First-principles data

BaCu4P2(110) slab in C2/m, monoclinic, d_slab = 7.6 Å | HSE06 hybrid DFT | N(E) within ~0.2 eV of EF: 0.217 states/eV per atom
Pb2AsI in R3m, rhombohedral, neutral lead vacancy (V_Pb) (6-fold site), relative to the pure elements, supercell of 28 atoms | MACE-MPA-0 (machine-learned potential) | defect formation energy: 0.94 eV
ordered Mg0.25Cd0.75Se in P-43m, cubic | WC | effective mass of electrons: 0.09 m_0
La2AgIn3 in P3m1, trigonal, neutral lanthanum vacancy (V_La) (site 2 of 2), 36 atoms per supercell | DFT (PBEsol) | N(E) within ~0.4 eV of EF: 0.596 states/eV per atom
NbMoCr4 in F-43m, cubic | DFT (PBEsol) | N(E) within ~0.4 eV of EF: 1.287 states/eV per atom
Sr2Au3Ga in Pmm2, neutral Au vacancy (next to 1 Au and 2 Ga), 24-atom cell | rev-vdW-DF2 | N(E) within ~0.4 eV of EF: 0.516 states/eV per atom
ScPd7Ga2(100) slab in I4/mmm, tetragonal, d_slab = 8.0 Å | HISS (remark: doubtful: it includes the strain energy of another functional's geometry) | γ_surf: 1.50 J/m2
MoRu2 in P3m1, trigonal, manganese incorporated on the molybdenum sublattice (Mn_Mo) (site 2 of 4), 8.33% Mn substitution | r2SCAN meta-GGA | N(E) within ~0.4 eV of EF: 0.877 states/eV per atom
InSb in P3m1, Mn substituting for In, 1 in 18 | DFT-LDA (remark: doubtful: the moment doesn't fit the electron count, so bands are partly filled on this k-mesh) | net magnetic moment of the simulation cell (spin only): 4.33 μ_B | highest spin magnetic moment among all atomic sites: 4.060 μ_B
Y4AgZn(101) slab in P4/mmm, tetragonal, d_slab = 10.2 Å | optB86b-vdW | work function φ: 3.12 eV
MnPd5As in P4/mmm, tetragonal, neutral palladium vacancy (V_Pd) (11-fold site), 28 atoms per supercell | r2SCAN meta-GGA | N(E) within ~0.4 eV of EF: 0.324 states/eV per atom | spin polarisation in the vicinity of the Fermi level: 20.88 % | net magnetic moment of the simulation cell (spin only): 18.51 μ_B | highest spin magnetic moment among all atomic sites: 4.368 μ_B
Mg5CdS6 in C2/m, (010) surface, 16.6 Å film | HSE06 hybrid DFT | E_vac − E_CBM: 3.12 eV
FePdNi3 in P-1 | r2SCAN-L | N(E) within ~0.4 eV of EF: 0.899 states/eV per atom | spin polarisation in the vicinity of the Fermi level: -63.40 % | highest spin magnetic moment among all atomic sites: 2.964 μ_B
InGa6P3NSb3 in Cm, monoclinic | r2SCAN meta-GGA | average distance between P and its 4 nearest neighbours: 2.426 Å | average distance between N and its 4 nearest neighbours: 2.096 Å
Ti3Co2Ga3 in P-62m, hexagonal | DFT (PBEsol) | K0: 152 GPa
MnAl4(110) slab in I4/m, tetragonal, d_slab = 13.2 Å | DFT-LDA | work function φ: 4.34 eV
BaMgAu in P-6m2, hexagonal, strontium incorporated on the barium sublattice (Sr_Ba), sublattice concentration 1/8 | optB88-vdW | N(E) within ~0.4 eV of EF: 0.690 states/eV per atom
Rh2B(001) slab in Pnnm, orthorhombic, d_slab = 7.9 Å | rev-vdW-DF2 | N(E) within ~0.2 eV of EF: 1.047 states/eV per atom
ZrSn2Se6, neutral Zr-on-Sn antisite in a sheet, 36-atom cell, from the pure elements | HSE06 hybrid DFT | defect formation energy: -3.67 eV
GeHfO3 in R3m, (11-20) surface, 5.8 Å film | r2SCAN+D3(BJ) | ionization potential: 6.43 eV
ordered Hf0.75Ti0.25Se2 in R-3m, rhombohedral, 2D form, 1L | HSE06+D3 | cleaving energy: 0.23 J/m2
K4PtP2 in R-3m, neutral P vacancy, 28-atom cell | HSE06 hybrid DFT | N(E) within ~0.4 eV of EF: 0.518 states/eV per atom
La3Ir4P4 in Immm, orthorhombic, neutral interstitial lanthanum (La_i), relative to the pure elements, supercell of 33 atoms | DFT (PBEsol) | defect formation energy: 4.37 eV
TaW3Se5Te3 in P3m1, P substituting for Se (site 1 of 5), 1 in 15 | rMS-RPBEl | N(E) within ~0.4 eV of EF: 0.348 states/eV per atom